compound; symmetry; theory; result
lithium niobium phosphide Li5NbP3; Imm2, no. 44; DFT (r2SCAN); "volumetric mass density 2.37 g/cm^3; E_compound − E_competing phases 79 meV per atom; atomization energy per atom 3.49 eV/atom; N(EF) 0.08 per eV per atom"
MnFeSe2I; C2/m; r2SCAN+rVV10; "volumetric mass density 5.16 g/cm^3; E_compound − E_competing phases 125 meV per atom; atomization energy per atom 3.55 eV/atom"
Se3 Si2; P-1, no. 2; r2SCAN+rVV10; "volumetric mass density 3.65 g/cm^3; E_compound − E_competing phases 0 meV per atom; atomization energy per atom 4.00 eV/atom"
scandium sulfide ScS2; Immm, no. 71; r2SCAN+rVV10; "volumetric mass density 3.16 g/cm^3; E_compound − E_competing phases 92 meV per atom; atomization energy per atom 5.21 eV/atom"
lithium iridium hydride Li3IrH6; P-31m, no. 162; DFT (r2SCAN); "volumetric mass density 3.54 g/cm^3; E_compound − E_competing phases -120 meV per atom; atomization energy per atom 3.12 eV/atom"
KNaBaSrIr6Ge6; P4mm; DFT (r2SCAN); "volumetric mass density 9.25 g/cm^3; E_compound − E_competing phases 14 meV per atom; atomization energy per atom 5.07 eV/atom; N(EF) 0.26 per eV per atom"
magnesium vanadium oxide Mg2VO3; C2/m, no. 12; r2SCAN+U; "volumetric mass density 4.28 g/cm^3; E_compound − E_competing phases 0 meV per atom"
Ag3As2; R-3m; r2SCAN+rVV10; "volumetric mass density 7.01 g/cm^3; E_compound − E_competing phases 243 meV per atom; atomization energy per atom 2.88 eV/atom; N(EF) 0.43 per eV per atom"
Ru3Pt3Ga intermetallic; P-1, no. 2; DFT (r2SCAN); "volumetric mass density 15.84 g/cm^3; E_compound − E_competing phases 31 meV per atom; atomization energy per atom 5.78 eV/atom; N(EF) 0.67 per eV per atom"
Lu2RuCd intermetallic; Pm-3m, no. 221; DFT (r2SCAN); "volumetric mass density 11.16 g/cm^3; E_compound − E_competing phases 47 meV per atom; atomization energy per atom 4.45 eV/atom; N(EF) 0.55 per eV per atom"
PdAu2 intermetallic; Immm, no. 71; MS2; "volumetric mass density 17.23 g/cm^3; N(EF) 0.32 per eV per atom"
O3 S1 Te2; P21, no. 4; r2SCAN+rVV10; "volumetric mass density 4.77 g/cm^3; E_compound − E_competing phases 46 meV per atom; atomization energy per atom 3.63 eV/atom"